Calculated properties

amorphous Ga-Zn-O with Ga:Zn = 5:1, Ga atom (bonded to 4 O; to 5 O without the defect; 3.45 Å from the defect) at interstitial H (charge +1; as a hydroxyl; nearest metals Ga at 2.3 Å, Zn at 2.4 Å, Zn at 2.8 Å, Ga at 3.0 Å and Ga at 3.3 Å) | LAK on r2SCAN geometries (remark: such values missed their lab check; a learned potential made the glass) | ⁷¹Ga quadrupolar coupling constant C_Q: 31.0 MHz
Ir(CF3C(O)CC(CF3)O)(CO)2 adsorbed on Ir(100) | r2SCAN+rVV10//rev-vdW-DF2 (remark: the same calculation in rev-vdW-DF2 missed its lab check) | formation energy with Ir(s), CH₄(g), H₂O(g), HF(g) and H₂(g) as reference species: 11.52 eV
perovskite SrZrO₃ with 1 In and 1 Nb both substituting for Zr per 8 formula units, lowest-energy configuration found, zero stress, space group P-1, pseudocubic axes with a ≤ b ≤ c | LDA (remark: not checked against measurements) | lattice parameter a: 4.034 Å | b lattice parameter: 4.047 Å | lattice constant c: 4.056 Å | V/Z: 66.23 Å³ | average cation–anion–cation bond angle between linked octahedra: 154.5 deg | maximum absolute deviation of the lattice angles α, β, γ from 90°: 0.6 deg
alpha-gallium sesquioxide in R-3c, Mg atom occupying a Ga lattice site, q = +1, defect density 1×10²⁰ cm⁻³, without phonon-carrier scattering, orientational average | r2SCAN + T-matrix and Boltzmann transport (remark: this method missed its lab check on dopants that give free carriers; the defect's scattering is probably a little low) | κL reduction at 300 K: 14 % | additional thermal resistivity at 300 K: 9.9 m K/kW
non-crystalline In–Ga–Zn oxide with [In]:[Ga]:[Zn] = 2:1:3, O atom (neighbours Ga at 1.92 Å (which has 5 O), Zn at 1.98 Å (5 O), Zn at 1.98 Å (4 O), Ga at 2.14 Å (4 O); 2.7 Å from the defect) at an O vacancy (charge 0; the missing O was bonded to 1 In, 1 Ga and 2 Zn; nearest metals Ga at 1.7 Å, In at 1.9 Å, Zn at 2.0 Å, Zn at 2.6 Å and Ga at 2.8 Å), 1 eV smearing, energy calibration from the experimental ZnO peak position | r2SCAN with a full core hole (remark: not checked against measurements; a learned potential made the glass; it may ionize in a larger cell) | O K-edge absorption intensity at the top of peak 1 of 3 (as a cross section): 0.99 Mb | O K-edge XAS intensity at the top of peak 2 of 3 (as a cross section): 0.81 Mb | photoabsorption cross-section σ at the 3rd of 3 O K-edge peaks: 0.83 Mb
non-crystalline In–Ga–Zn oxide with [In]:[Ga]:[Zn] = 1:3:2, Zn atom (bonded to 4 O; 2.63 Å from the defect) at interstitial H (charge +1; as a hydroxyl; nearest metals Ga at 2.4 Å, Zn at 2.6 Å, In at 3.0 Å, Ga at 3.1 Å and Zn at 3.3 Å) | r2SCAN (remark: not checked against measurements; a learned potential made the glass; without the cell's charged background, about 0.2 eV higher per unit of positive charge; with the core hole its sign may differ) | initial-state Zn 1s core-level binding energy shift relative to the Zn average in the defect-free film: 0.13 eV | Zn 1s binding energy shift without final-state effects, relative to the same atom in the absence of the defect: 0.21 eV
non-crystalline In–Ga–Zn oxide with [In]:[Ga]:[Zn] = 2:3:1, In atom (bonded to 7 O; to 6 O without the defect; 2.40 Å from the defect) at an O vacancy (charge +2; the missing O was bonded to 3 In and 1 Ga; nearest metals In at 2.4 Å, In at 2.4 Å, In at 2.5 Å, Ga at 2.6 Å and Ga at 2.6 Å) | HSE06 on r2SCAN geometries (remark: such values missed their lab check, which had only other elements; a learned potential made the glass; includes a lasting rearrangement of the glass) | ¹¹⁵In quadrupolar coupling constant C_Q: -105 MHz
polar orthorhombic (Pca21) Hf0.75Zr0.25O2 with Sr on 3.12% of the cation sites and compensating vacancies on 1.56% of the O sites, stress-free, one quasi-random Hf23Zr8SrO63 cell, uniform polarization reversal with the polar and spacer layers swapping roles | r2SCAN (remark: the same calculation in r2SCAN+rVV10 missed its lab check; another path to the same state is lower; real films switch at far lower fields) | ideal coercive field from the steepest point of the switching energy profile, forward: 13.0 MV/cm | intrinsic coercive field from the maximum slope of the switching path, backward: 12.1 MV/cm
α-aluminum(III) oxide in R-3c, C atom occupying an O lattice site | G0W0 from r2SCAN + r2SCAN relaxation energies (remark: a charge may not be stable; an unsure finite-size correction; the carriers may be the host's own; the host's gap may be too narrow; not converged with the cell's size; not checked against measurements) | (5+/6+) defect level above the top of the valence band: 1.00 eV
Ti(NMe2)4 adsorbed on bare β-Si3N4(0001), coverage 0.67 per nm², reacted: split into TiC6H18N3 (on N and Si) and C2H6N (on Si), 1 Ti-N bond opened | HSE06-D3//r2SCAN+rVV10 (remark: not checked against measurements; the surface is metastable, as it has a lower form; other products may be lower) | reactive adsorption energy from the gas (negative if exothermic): -7.34 eV
α-cristobalite SiO2(101) with 4.9 single silanols per nm², band of the Si-O stretch of OH bonded to Si (mixed with the motion of the slab's own bonds; one mode per cell) at the reacting site before the step O-HfCl3* + H2 → O-HfHCl2* + HCl (earlier: HfCl4 binds at O-H and loses Cl as HCl), 1.6 nm² cell | HSE06-D3(BJ) (remark: not checked against measurements) | infrared intensity per cell for polarization perpendicular to the surface: 26 km/mol
near-interfacial oxygen vacancy in the Al₂O₃/Ge(001) system, 6.0 Å into amorphous Al₂O₃ from interface 2, the lower (001) face of Ge against Al₂O₃, site bonded to 3 Al | HSE06 (remark: one site in one model) | net magnetic moment (spin only) in charge state 0: 0.00 μ_B | smallest Al-Al interatomic distance across the vacant site (charge state 0): 2.83 Å
O vacancy in amorphous In–Ga–Zn–O with a cation ratio In:Ga:Zn of 5:1:3, 168-atom model no. 2 | r2SCAN (remark: a learned potential made the glass; not checked against measurements) | mean ΔE over all O sites (local relaxation only, reference: most stable form found), charge +2: 1.68 eV
C-doped AlSb (F-43m, 2.7×10²⁰ cm⁻³, 1.56% of Sb sites substituted), periodically repeated neutral impurity, at the pure host's r2SCAN+rVV10 lattice constants, SOC not included | LAK on r2SCAN geometries (remark: not checked against measurements) | energy of the VBM above the Fermi level for the undoped host at the same hole concentration, assuming rigid bands: 0.115 eV | rigid-band DOS at EF of the host at the same p-type carrier concentration: 3.6e+21 per eV per cm³
regular Al–O bond near the a-Al₂O₃/monolayer WSe₂ interface, 1.8 Å into the amorphous Al2O3 from interface 1, total charge 0, reaction: among the atoms of Al-O + HF, a step that breaks Al-O and O-H and forms Al-F and O-H | HSE06+D3(BJ) (remark: one path at one site in one model; an end point may not be fully relaxed; may include a change elsewhere in the stack; not checked against measurements) | EIS − E(site⁰) − E(HF, gas): -1.42 eV | relative energy of the final state (zero: separated neutral site and HF gas molecule): -0.75 eV
a-Zr₂Al₂O₇, reaction Al-O + H2 → Al-H + H-O of one molecule with one Al-O bond, attack on Al in one AlO5 unit, breaking a representative 2.08 Å bond to O with 2 Al and 2 Zr neighbors at 91°, 94° and 109° to that bond | r2SCAN+rVV10 (remark: this method missed its lab check on reaction energies; a learned potential made the glass; other bonds change too; the search is unsure in glasses with a metal) | energy change on reaction, starting from the free gas and the gas-free glass (negative when favoured): 1.27 eV
complexation equilibrium [Ni(C₅H₇O₂)(H₂O)₄]⁺ + C₅H₇O₂⁻ ⇄ [Ni(C₅H₇O₂)₂(H₂O)₂] + 2 H₂O in water, ligand, in any protonation state: acetylacetonate | ωB97M-V/C-PCM//B3LYP-D4 with no outer waters (remark: the same calculation in ωB97M-V/SMD missed its lab check) | base-10 logarithm of the binding constant K at 25 °C: 14.5
amorphous In-Ga-O with In:Ga = 1:1, O atom (bonded to 3 In and 1 Ga; 3.94 Å from the defect) at an O vacancy (charge +2; the missing O was bonded to 3 In and 1 Ga; nearest metals In at 2.0 Å, In at 2.1 Å, Ga at 2.3 Å, In at 2.5 Å and Ga at 3.3 Å) | HSE06 on r2SCAN geometries (remark: such values missed their lab check; a learned potential made the glass) | nuclear quadrupole coupling constant C_Q of ¹⁷O: -2.71 MHz
unmodified nickel (111), ordered monolayer of the carboxylic acid C13H26O2 (R-COOH → RCOO* + ½ H2, R = dodecyl), 1-molecule cell, 3.85 molecules/nm² | rev-vdW-DF2 | number of gauche defects in the tails: 0 per cell | mean number of adsorbate–substrate bonds: 2 per molecule | mean molecule–substrate oxygen–nickel bond distance: 1.94 Å
H₃PO₄ etching of the Si–O bond of Si(CH₃)₂–O in the cyclic cluster Si(CH₃)₂O(SiH₂O)₂ modelling a low-k organosilicate, in aqueous solution, 3 additional explicit water molecules, 1 M etchant, direct pathway without adduct formation | r2SCAN-D4/SMD//B3LYP-D4 (remark: this method missed its lab check; the change with temperature is unreliable) | decadic logarithm of the Eyring–Polanyi rate per bond in s⁻¹ at 80 °C with etchant at 1 mol dm⁻³: -2.6 | decadic logarithm of the Eyring–Polanyi rate per bond in s⁻¹ at 160 °C with etchant at 1 mol dm⁻³: -1.7
N at the Σ9 (111)/(-1-15)[1-10] asymmetric tilt grain boundary in fcc Cu, interstitial solute, 3.01×10¹⁴ atoms/cm² | PBEsol + Landauer transport (remark: the same calculation in r2SCAN missed its lab check on pure metals' clean boundaries; a lower structure may exist; may not be converged) | excess specific resistance relative to the clean boundary: 0.237 fΩ m² | areal resistance: 0.381 fΩ m² | mean electron reflection probability for incidence from the (111) grain: 29.4 % | mean electron reflection probability for incidence from the (-1-15) grain: 30.5 % | Landauer conductance per unit cross-sectional area: 0.7865 ×10¹⁵ S/m²
baddeleyite (zirconium(IV) oxide), Hf atom occupying a Zr lattice site adjacent to a La atom occupying a Zr lattice site, charge 0, spin 1/2, about C1 symmetry, nucleus: Zr with 7 O at 2.03 to 2.33 Å, 3.9 Å from the atom with the most spin | HSE06 (remark: a lower, rearranged state exists) | quadrupole interaction constant eQV_zz/h for zirconium-91: 23.0 MHz | asymmetry parameter η: 0.87 | net spin within the atom's Voronoi cell: 0.004 electrons | PAW-sphere s spin population of the atom: 0.001 electrons | PAW-sphere p spin population of the atom: 0.002 electrons | atomic d spin population ρd (PAW sphere): 0.001 electrons
GaF₃(01-12) at its fivefold site, ligand transfer F* + SiHCl(CH3)2 → H* + SiFCl(CH3)2, which hands H to a top Ga atom (originally bonded to 5 F), surface unit cell of 2.01 nm² | transition-state theory on ωB97M-V//r2SCAN+rVV10 (remark: r2SCAN+rVV10 missed its lab check on barriers; a lower path may exist; the products lie above the transition state) | base-10 logarithm of the forward rate per unoccupied site in s⁻¹, from the gas at 1 Torr, 150 °C: 1.6 | base-10 logarithm of the forward rate per unoccupied site in s⁻¹, from the gas at 1 Torr, 250 °C: 1.2 | base-10 logarithm of the forward rate per unoccupied site in s⁻¹, from the gas at 1 Torr, 350 °C: 1.0 | log10 k (k in s⁻¹) at 150 °C, starting from the adsorbed state: 1.8 | log10 k (k in s⁻¹) at 250 °C, starting from the adsorbed state: 3.8 | log10 k (k in s⁻¹) at 350 °C, starting from the adsorbed state: 5.1
amorphous Ga-Zn-O with Ga:Zn = 2:1, O atom (bonded to 2 Ga and 1 Zn; 3.82 Å from the defect) at an O vacancy holding two H (charge 0; as two H on metals; the missing O was bonded to 2 Ga and 1 Zn; nearest metals Ga at 1.7 Å, Ga at 1.9 Å, Zn at 2.0 Å, Zn at 3.0 Å and Ga at 3.1 Å) | HSE06 on r2SCAN geometries (remark: such values missed their lab check; a learned potential made the glass) | nuclear quadrupole coupling constant C_Q of ¹⁷O: 5.68 MHz
Co replacing Si at the Σ = 9 (221)[1-10] symmetrical tilt grain boundary in C1 (fluorite) CoSi₂, boundary loaded with 2.36 solute atoms per nm² | LDA + Landauer transport (remark: the same calculation in r2SCAN missed its lab check on pure metals' clean boundaries; a lower, rearranged form isn't counted; what a magnetic solute adds depends strongly on the functional; the functionals differ on the solute's moment; may not be converged; its magnetic state is unsure) | excess specific resistance relative to the clean boundary: 0.78 fΩ m² | areal resistance: 2.65 fΩ m² | electron reflection coefficient R (mean): 68.6 % | Landauer conductance per unit cross-sectional area: 0.2586 ×10¹⁵ S/m²
bare GaAs(110) surface, reaction Te(C2H5)2(g) → TeC2H5* + C2H5* (dissociative adsorption; TeC2H5 goes to the Ga atom and C2H5 to the As atom) at two bonded surface atoms (bare Ga and bare As), surface cell area 1.35 nm² | r2SCAN+rVV10 | net Bader charge of the reacting As atom at the saddle point: -0.62 e | net Bader charge of the reacting Ga atom at the saddle point: 0.69 e | net Bader charge of the reacting Te atom at the saddle point: 0.04 e | net Bader charge of the reacting C atom at the saddle point: -0.08 e
the aqueous oxidation of the Si-Si bond of SiH(SiH3)2-SiH3 (a cluster model of silicon) by H2O2, no further explicit waters, etchant at 1 mol/L, one-step oxidation | r2SCAN-D4/SMD//B3LYP-D4 (remark: this method missed its lab check; the change with temperature is unreliable; another saddle is lower in this method) | decadic logarithm of the Eyring–Polanyi rate per bond in s⁻¹ at 80 °C with etchant at 1 mol dm⁻³: -11.0
molybdenum hemicarbide in Pbcn, interstitial vanadium diffusion, a < c < b | optB86b-vdW on r2SCAN geometries (remark: not checked against measurements) | migration energy along [001]: 1.01 eV | migration barrier in all three dimensions: 1.61 eV | dissolution energy of V at the rate-limiting saddle point (reference: bulk vanadium): 4.85 eV
Ta(110) (clean surface), surface Ta atom (bonded to 10 Ta, and to 2 C and 2 O of the adsorbate; level with the adsorbate-free surface's top heavy atom) beside the adsorbed product of the step Mo(CO)6 → Mo(CO)5* + CO*, adsorbed at a surface density of 0.81 × 10¹⁴ per cm² | r2SCAN+rVV10 (remark: the product may have lower forms) | minimum Ta–Ta bond length: 2.81 Å | max. Ta-Ta bond distance: 3.33 Å | shortest surface–adsorbate Ta–C distance: 2.21 Å | distance from Ta to its farthest bonded C neighbour in the adsorbate: 2.22 Å | shortest surface–adsorbate Ta–O distance: 2.30 Å | distance from Ta to its farthest bonded O neighbour in the adsorbate: 2.32 Å
CuAu-ordered GaAlAs₂ in P-4m2, interstitial Pt atom, alloy with ordered site occupancies | r2SCAN | QTAIM charge of the Pt atom with the defect in the +1 charge state: -0.91 e | QTAIM charge of the Pt atom with the defect in the 0 charge state: -0.97 e
a Si dangling bond (backed by three O) with B in place of the Si near the interface of SiO2 on Si0.75Ge0.25(001) strained to Si, 3.6 Å into the amorphous SiO2 from interface 2 | HISS (remark: one site in one model; not checked against measurements) | passivation reaction energy (negative if exothermic) exchanging atoms with α-rhombohedral B and Si (Fermi level at mid-gap of Si0.75Ge0.25): -0.99 eV
the reaction Al(CH3)3* → Al(CH3)2* + CH3* on Al-terminated NiAl(100) | RPBE//rev-vdW-DF2 (remark: it probably has a faster way to split; an earlier saddle may be higher; the top lies below the separated reactants or products) | barrier height from the adsorbed reactant to the transition state: -0.05 eV | apparent activation energy relative to the gas-phase reactant: -0.55 eV